First-principles data

Q: What does rev-vdW-DF2 on r2SCAN+rVV10 geometries give for the reaction Si-O + HF → Si-F + H-O of one molecule with one Si-O bond in low-k organosilicate glass (SiCOH) with a 1:1 CH3:Si ratio (Si22C22O33H66 supercell) (single typical site: bond length 1.63 Å, Si under attack with 3 O and 1 C neighbors, departing O with 2 Si neighbors and a bond angle of 133°) (remark: barely checked against measurements; the glass is a bond-switching model; probably about 0.2 eV too low, to judge by coupled cluster on molecules)?
A: The energy of the transition state with respect to the separated reactants (free molecule and glass) is 0.88 eV and the energy barrier relative to the most stable pre-reaction complex at the bond is 1.12 eV.

Task: estimate the RPBE//r2SCAN+rVV10 result for the etch step *PtBr + *Br → PtBr2(g) (the Pt is an adatom, and takes Br from the terrace) on Pt(111) with 0.9×10¹⁴ Br/cm² on its terrace (1.07 nm² supercell) (remark: not checked against measurements; its electronic state is in doubt; the open-shell product is less sure).
Answer: overall reaction energy to the desorbed products 1.68 eV and desorption energy of the product molecule 1.97 eV

Q: What does r2SCAN+rVV10 give for a neutral Si atom on Ge's site in H-covered Ge(110) (1.36 nm² supercell) (remark: this method missed its lab check)?
A: The E_seg(6→surface), negative = favourable is -0.16 eV, the ΔE_seg(L6→L2), negative for favourable segregation is -0.01 eV, the subsurface segregation energy from layer 6 to layer 3, negative if favored is 0.00 eV and the fourth-layer segregation energy, referenced to the sixth layer, negative if favourable is 0.00 eV.

Task: estimate the DFT (r2SCAN) result for gallium incorporated on the lithium sublattice in ferroelectric lithium tantalate (R3c).
Answer: nearest-neighbour Ga–O distance, charge state +2 1.95 Å, gallium displacement from the lattice site in the +2 charge state 0.12 Å, nearest-neighbour Ga–O distance, charge state 0 2.21 Å and gallium displacement from the lattice site in the 0 charge state 0.41 Å

Q: What does DFT (r2SCAN) give for a Ga atom (bonded to 4 O; 3.78 Å from the defect) at interstitial H (charge +1; as a hydroxyl; nearest metals In at 2.6 Å, In at 2.7 Å, In at 2.7 Å, Zn at 2.9 Å and Ga at 3.0 Å) in amorphous indium gallium zinc oxide with an atomic ratio of In:Ga:Zn = 3:1:2 (remark: such values missed their lab check; a learned potential made the glass; the structure isn't a minimum in HSE06)?
A: The nuclear quadrupole coupling constant C_Q of ⁷¹Ga is 21.3 MHz and the electric field gradient asymmetry parameter is 0.10.

Q: What does r2SCAN ΔSCF on HSE06 geometries give for a Si atom (bonded to 4 O at 1.61 to 1.63 Å; 1.7 Å into the amorphous SiO2 from the interface) in a stack of SiO2 on Si3N4 (remark: atoms' shifts narrowly missed their lab check; one small model of the interface; the frozen core made Si's shifts 12% too large in test molecules; includes this model's interface dipole)?
A: The Si 2p binding energy shift relative to the average inside the amorphous Si3N4 is 1.50 eV.

Task: estimate the r2SCAN+rVV10 result for the reaction Ru(acac)2(CO)2 → Ru(acac)2(CO)* + CO* (with further changes of bonds; Ru(acac)2(CO)2 = bis(acetylacetonato)dicarbonylruthenium) on clean C54-TiSi2(001) (surface cell area 1.57 nm²) (remark: not checked against measurements; other bonds change too; the slab has a lower form).
Answer: reaction energy from the separated reactants to the adsorbed products -3.33 eV

Task: estimate the LAK on r2SCAN geometries result for a Zn atom (neighbours O at 1.94, 1.96 and 1.97 Å; nearest metal Ga at 2.81 Å; 2.0 Å from the defect) at an O vacancy (charge +1; the missing O was bonded to 1 In, 1 Ga and 1 Zn; nearest metals Ga at 1.5 Å, Zn at 2.0 Å, In at 2.4 Å, Zn at 3.0 Å and In at 3.6 Å) in a-InGaZnO4 at a low density of 5.24 g/cm³ (remark: a learned potential made the glass; this form is never the stable one in HSE06).
Answer: s-like net spin within the atom's PAW radius 0.026 electrons, p-projected spin density integrated over the atomic PAW sphere 0.034 electrons and on-site d spin population (PAW sphere) 0.023 electrons

Task: estimate the vdW-DF2 result for SiMe3Cl adsorbed on bare Mo(110) (coverage 0.89 per nm², reacted: split into SiC3H9 (on Mo) and Cl (on Mo), 1 Si-Cl bond opened) (remark: the same calculation in r2SCAN+rVV10 missed its lab check; other products may be lower).
Answer: adsorption energy with surface reaction, referenced to the gas-phase molecule (exothermic negative) -1.30 eV

Q: What does HSE06-D3(BJ) on r2SCAN+rVV10 geometries give for a 3-layer stack of MoSi2N4 in AbBcBbA BaAcAaB AbBcBbA stacking (stacking written from the bottom layer up, anion sites capitalized) (remark: not checked against measurements)?
A: The electrostatic potential jump from the vacuum below to the vacuum above is 0.0 mV and the OOP 2D polarization (positive when pointing up) is 0.000 pC/m.

Q: What does DD-PBE0 on r2SCAN+rVV10 geometries give for a rutile cell of 8 TiO2 formula units with 2 Ti replaced with Y and 1 O atom removed (lowest-energy config. found, fully strained (101) epi film on MoO2, SG P1) (remark: not checked against measurements)?
A: The calculated band gap is 4.3 eV.

Task: estimate the r2SCAN with HSE06 band edges result for a phosphorus interstitial defect in PZT 50/50 (R3m) (growth conditions chosen to minimise the dopant's formation energy, P chemical potential -3.52 eV referenced to the element) (remark: a lower state may be missing; not checked against measurements).
Answer: formation energy in the -2 charge state with the Fermi level at the valence band maximum 13.78 eV

Task: estimate the transition-state theory on PBEsol with r2SCAN+rVV10's prefactor result for isolated Co(ads) on biaxially strained Cu(100) (ε = −1.5%, compressive) (remark: not checked against measurements).
Answer: Γ_hop per path in the easiest direction at 25 °C 2.4 s⁻¹, Γ_hop per path in the easiest direction at 100 °C 680 s⁻¹, Γ_hop per path in the easiest direction at 250 °C 420000 s⁻¹ and Γ_hop per path in the easiest direction at 400 °C 1.5e+07 s⁻¹

Task: estimate the optB88-vdW on rev-vdW-DF2 geometries result for an ordered monolayer of the alkyne C6H10 (R-C≡CH → RCC* + ½ H2, R = butyl) on clean Ru(0001) (surface density 4.54 molecules per nm², 2 in each cell) (remark: this kind of calculation missed its lab check; such changes were mostly too negative; noisy by about 0.05 eV).
Answer: coating-induced work function change -1.34 eV

Q: What does optB88-vdW//rev-vdW-DF2 give for the reaction Ir(EtCp)(CO)2* + O* → Ir(cyclo[C(CHCH3)CHCHCHCH])(CO)2* + OH* on Ir(111) (remark: this method puts whole depositions too far uphill)?
A: The reaction energy at infinite separation of the adsorbed species is -0.28 eV.

Q: What does PBE0-D3(BJ) give for the gas-phase reaction SnMe3(CF3) → SnMe2(CF3) + Me?
A: The DH_298 (bond dissociation enthalpy) is 286.3 kJ mol⁻¹ and the reaction entropy at 298 K and 1 bar is 165 J/(mol K).

Q: What does DFT (r2SCAN) give for gadolinium incorporated on the zirconium sublattice in tetragonal zirconia?
A: The gadolinium Bader net charge at a total defect charge of -1 is 2.21 e.

Task: estimate the r2SCAN+rVV10 result for one Mn atom on free-standing pristine graphene, at 4% biaxial tension (where it lands, in a periodic sheet of 72 atoms).
Answer: work function of the face carrying the atom 3.94 eV

Task: estimate the transition-state theory on ωB97M-V//r2SCAN+rVV10 result for methoxo(methyl)bis(methylcyclopentadienyl)hafnium adsorbed on bare amorphous Al2O3 substrate (surface cell area 1.11 nm²) (remark: not checked against measurements; one patch of a glass that a learned potential made; the adsorbed molecule has a nearly broken bond).
Answer: Arrhenius E_des for intact molecular desorption at 250 °C 2.86 eV, log10 of the molecular desorption rate constant in s⁻¹ at 150 °C -13.3, log10 of the molecular desorption rate constant in s⁻¹ at 250 °C -6.8, log10 of the molecular desorption rate constant in s⁻¹ at 350 °C -2.3 and log10 of the molecular desorption rate constant in s⁻¹ at 450 °C 0.8

Q: What does hybrid DFT (HSE06) give for an In atom (bonded to 5 O at 2.04 to 2.50 Å; 4.6 Å into the amorphous InGaZn4O7 from the interface) in a stack of Al2O3 on InGaZn4O7 (both amorphous) (remark: one small model of the interface)?
A: The indium partial atomic charge (IAO scheme, ground state) is 1.14 e.

Q: What does r2SCAN + spin-orbit coupling + Boltzmann transport with a constant relaxation time give for CaBe2Ge2-type SrPd2Sb2 (r2SCAN-optimized geometry) (remark: the same calculation in r2SCAN missed its lab check on Hall coefficients for a constant mean free path; so anisotropic that a polycrystal's value can lie far from the mean)?
A: The ordinary R_H at 295 K (H ∥ a, low-field limit, negative if electron-like) is 4.38 ×10⁻¹⁰ m³/C, the ordinary Hall coefficient R_0 in the low-field limit (T = 295 K, H ∥ c, negative for electrons) is -1.57 ×10⁻¹⁰ m³/C and the direction-averaged ordinary low-field Hall coefficient R_H at 295 K (negative for electrons) is 2.40 ×10⁻¹⁰ m³/C.

Q: What does ωB97M-V/C-PCM//B3LYP-D4 give for the aqueous cleavage of the Si-O bond of SiH(OH)2-OSiH3 (a cluster model of hydrogen silsesquioxane) by HF (3 further explicit waters, etchant at 1 mol/L, associative path) (remark: this method missed its lab check; the change with temperature is unreliable)?
A: The common logarithm of the transition-state theory (TST) rate per bond per second in 1 molar etchant at 80 °C is 2.5.

Task: estimate the r2SCAN+rVV10 result for the reaction SiH4(g) → SiH3* + H* (dissociative adsorption) at the two atoms of one dimer (bare Si and bare Si) on clean Si(001)-2×1 treated in a periodic cell of four dimers (1.18 nm² supercell) (remark: this method missed its lab check on barriers).
Answer: activation barrier relative to the adsorbed state 0.22 eV, E_TS − E(separated reactants) -0.19 eV and reverse reaction barrier 2.04 eV

Q: What does rev-vdW-DF2 give for Hf(N(CH3)2)(NH) adsorbed at the Hf/N-terminated (100) face of HfN (remark: the program warned about an electronic state)?
A: The minimum adsorbate–surface Hf–N distance is 2.06 Å, the shortest adsorbate-surface Hf-Hf bond length is 3.06 Å, the minimum adsorbate–surface N–Hf distance is 2.15 Å, the r_max(Hf–N), adsorbate-internal bonds is 2.27 Å and the C–N bond length in the adsorbate is 1.47 Å.